{"compound": "ordered WAl0.5Ga0.5B", "space_group": "C2", "system": "aluminum-site lead, 1/5 substitution", "method": "MACE-MPA-0 (machine-learned potential)", "energy of substitution [eV]": 3.44}
{"compound": "4H-SiC", "system": "silicon-site aluminum (site 1 of 2), 1/16 substitution", "method": "PBE", "energy of substitution [eV]": 1.63}
{"compound": "LiBeIrCu", "space_group": "F-43m", "system": "Pt substituting for Cu, 1 in 8", "method": "r2SCAN", "energy of substitution [eV]": -0.96}
{"compound": "ZrHfCN", "space_group": "R3m", "system": "carbon-site sulfur, 1/7 substitution", "method": "LAK", "remark": "doubtful: it includes the strain energy of another functional's geometry", "energy of substitution [eV]": 0.55}